Computed values

amorphous SiO₂ surface with 4.1 OH groups per nm², band of the bend of CH bonded to two C and Hf (the 5th highest in wavenumber of 6 such; 2 modes per cell) at the reacting site before the step O-H* + (O)2Hf(C5H5)(NMe2)* → (O)3Hf(C5H5)* + HNMe2 (earlier: HfCp(NMe2)3 binds at O-H and loses NMe2 as HNMe2, then the grafted group loses NMe2 as HNMe2 to another O-H), in-plane cell area of 1.5 nm² by DFT-PBEsol (remark: not checked against measurements; one small patch, and a learned potential made the glass; rough, from few k-points) => in-plane infrared intensity I_x + I_y per cell 580 km/mol
β-Si₃N₄(0001) with NH₂ and NH coverages of 6.0 and 6.0 nm⁻², band of the Si-N stretch of NH2 bonded to Hf and Si (the lower in wavenumber of 2 such; one mode per cell) at the reacting site after the step N-H* + HfBr4 → N-HfBr3* + HBr, in-plane cell area of 1.5 nm² by r2SCAN+rVV10 (remark: not checked against measurements; the product may have lower forms; less sure, as it couples to atoms that were held) => IR band intensity per simulation cell (electric field along the surface normal) 4.8 km/mol
hydroxylated monoclinic HfO2(001), with 7.6 bridging OH per nm², band of the bend of OH bonded to two Hf (the 3rd highest in wavenumber of 4 such; 3 modes per cell) at the reacting site after the step O-H* + MoO2Cl2 → O-MoO2Cl* + HCl, 1.1 nm² cell by DFT-PBEsol (remark: not checked against measurements; the product may have lower forms; rough, from few k-points) => in-plane infrared intensity I_x + I_y per cell 950 km/mol
clean Si(001)-2×1, band of the bend of SiH bonded to B, C and two Si (the lower in wavenumber of 2 such; one mode per cell) at the reacting site after the step BH3(g) → BH2* + H* (at the two atoms of one dimer (bare Si and bare C)), 2.4 nm² cell by r2SCAN+rVV10 (remark: not checked against measurements; the product may have lower forms) => IR band intensity per simulation cell (electric field along the surface normal) 0.0 km/mol
bare Mo(110), band of the rock of CH3 bonded to C (mixed with the C-C stretch of CH3 bonded to C; the lower in wavenumber of 2 such; one mode per cell) at the reacting site after the step EtSH → SEt* + H* (EtSH dissociates at a bond to H), 1.1 nm² cell by r2SCAN+rVV10 (remark: not checked against measurements; the product may have lower forms) => IR band intensity per simulation cell (electric field along the surface normal) 5.4 km/mol
amorphous InGaZnO4 with 6.9 OH per nm², band of the bend of OH bonded to Ga and In (the lower in wavenumber of 2 such; one mode per cell) at the reacting site before the step O-H* + O-MoO2Cl* → (O)2MoO2* + HCl (earlier: MoO2Cl2 binds at O-H and loses Cl as HCl), 1.2 nm² cell by DFT-PBEsol (remark: not checked against measurements; one small patch, and a learned potential made the glass; rough, from few k-points) => in-plane infrared intensity I_x + I_y per cell 47 km/mol
Ru(0001), with a quarter layer of O in hcp hollows (2×2), band of the antisymmetric deformation of CH3 bonded to Al and Ru (the higher in wavenumber of 2 such; one mode per cell) at the reacting site after the step AlMe3 → AlMe2* + Me*, 1.0 nm² cell by DFT-PBEsol (remark: not checked against measurements; the product may have lower forms) => IR band intensity per simulation cell (electric field along the surface normal) 0.0 km/mol
surface-hydroxylated α-Al₂O₃(0001) with bridge-bonded OH at an areal density of 15.3 nm⁻², band of the O-H stretch of hydrogen-bonded OH bonded to two Al (the higher in wavenumber of 2 such; one mode per cell) at the reacting site before the step O-SiMe3* + AlMe3 → O-AlMe2* + SiMe4 (earlier: SiMe3(NMe2) binds at O-H and loses NMe2 as HNMe2), in-plane cell area of 1.4 nm² by DFT-PBEsol (remark: not checked against measurements; rough, from few k-points) => in-plane infrared intensity I_x + I_y per cell 110 km/mol